Simulation summary

- ordered In0.6Al0.2Ga0.2P (Cm, no. 8): revPBE (remark: doubtful: it includes the strain energy of another functional's geometry) energy relative to the composition-weighted average of In3Al2P5 and In3Ga2P5 in their Imm2 forms 0.459 meV per atom